With r²SCAN, we obtain for the (10-10) surface plane of TbPt2Sn (P6_3/mmc) (outermost layer TbPt2, subsurface TbPt2) a work function φ of 3.66 eV.
With HSE06, we obtain for the (100) surface plane of ZnInVF6 (C2) (outermost layer a half-occupied layer of F, subsurface a half-occupied layer of F and F, from the bulk band edges) a CBM depth below vacuum of 3.58 eV.
Calculations on the (010) surface plane of BiScO3 (C2/m) (outermost layer BiScO3, subsurface BiScO3) with r²SCAN yield a surface energy γ of 0.68 J/m².
With r²SCAN with HSE06 band edges, we obtain for a Li dopant on a Mg site in Mg2InSbN4 (Pmn2_1) (μ_i fixed by the host's decomposition phases) (remark: further charges may be stable) a formation energy (E_F = E_g/2) of 2.14 eV.
With HSE06, we obtain for a random alloy of Ba0.969Ru0.031O (Fm-3m) a calculated bandgap energy of 1.63 eV.
With r²SCAN+rVV10, we obtain for the (010) surface plane of CdZnTe2 (Cm) (outermost layer CdZnTe2, subsurface CdZnTe2, from the bulk band edges) a valence band maximum below the vacuum level of 5.40 eV.
With r²SCAN+rVV10, we obtain for the (110) surface plane of antifluorite Rb2O (outermost layer a half-occupied layer of Rb2O, subsurface Rb2O, from the bulk band edges) a CBM depth below vacuum of 0.40 eV.
Calculations on Nb on Th's site in K2ThSeS2 (C2/m) with r²SCAN+rVV10 with HSE06 band edges yield a 300 K emission peak width (FWHM) for capture of a VBM hole by the 0 charge state of 0.37 eV.